At the SevenNet-l3i5+D3(BJ) (machine-learned potential) level, C<sub>4</sub>H<sub>12</sub>Br<sub>4</sub>FeP in F-43m, cubic (+2% equibiaxial strain in (001)) shows an energy relative to the unstrained cell of 0.509 meV/atom and a mean in-plane stress, positive in tension of 0.273 GPa.

According to HSE06+D3(BJ), C<sub>18</sub>H<sub>10</sub>F<sub>3</sub>NO<sub>6</sub>S<sub>4</sub> in P-1, triclinic (at 3 GPa) (remark: doubtful) has a hole mass (harmonic mean over directions) of 2.739 m_e.

At the PET-OMat-S (machine-learned potential) level, PbFeTeO<sub>6</sub> in P-31c, trigonal (remark: doubtful: it relaxed to a cell whose proportions differ from the given one's by over 8%) shows a transverse speed of sound in a polycrystal of 2.746 km/s and an elastic Debye temperature of 381.5 K.

At the AK13 level, lead zirconium oxide in Amm2, orthorhombic (+1.5% strain applied along the [001] axis) shows a hole mass (harmonic mean over directions) of 0.788 m_e.

At the EAM (force field) level, Pd<sub>7</sub>Fe<sub>2</sub> in P-31m, trigonal (remark: without LO-TO splitting) shows a top optical phonon of 217 cm-1.

At the PBEsol level, LaTiNbO6 in P-31c shows a volume of 13 Å³/atom.

According to TASK, monoclinic TaBiBa<sub>2</sub>O<sub>6</sub> (+0.75% strain applied along the [001] axis) has an onset of strong absorption (10 per μm) of 4.284 eV, a reflectance at 589 nm of 13.58 %, a refractive index at 589 nm of 2.167, an extinction coefficient at 589 nm of 0.000, a refractive index at 193 nm of 2.593 and an extinction coefficient at 193 nm of 1.337.

At the PBEsol level, Ag5Pd5Sn2 in Pmmm (Pmmm order with 67% unlike pairs) shows a density of states within about 0.4 eV of the Fermi level of 0.323 states/eV per atom.